Simulation summary

| Formula | Symmetry | System | Functional | Result | lab value |
|---|---|---|---|---|---|
| BaCl2 | P-62m, no. 189 | - | PET-OMat-S+D3(BJ) (machine-learned potential) | bulk modulus B 36 GPa | BaCl2 (Pnma): bulk modulus 47.2 GPa |
| Zn4MgO5 | R3m, no. 160 | +1% (0001) biaxial strain, out-of-plane dimension fixed | DFT-PBEsol | harmonic average of the effective mass of holes over crystal directions 0.538 m0; energy difference ΔE with respect to the unstrained lattice 2.333 meV atom⁻¹; ⟨σ∥⟩ (tension positive) 3.133 GPa | - |
| GeSi4C5 | Cm, no. 8 | at 8 GPa | DFT-PBE | unit-cell edge length a 10.27 Å; lattice parameter b 3.097 Å; cell parameter along the c axis 7.585 Å; crystal density 3.877 g/cm³; mean NN distance 1.881 Å; shortest bond length from Si to its first coordination sphere 1.865 Å | - |
| GaScO3 | I4/mcm, no. 140 | - | DFT-PBEsol | calculated energy gap 2.50 eV | - |